DFT results

When the point defect H_i in zinc-blende GeSi is calculated with DFT-r2SCAN, the distance from the H atom to its nearest neighbour, Si (charge +1) is 1.53 Å and the distance from the H atom to its nearest neighbour, Si (charge -1) is 1.60 Å.